First-principles data

1. BiFe₂SbO₆ [Cm, No. 8], +2% biaxial strain in the (100) plane: PW91 highest spin magnetic moment among all atomic sites 3.855 μ_B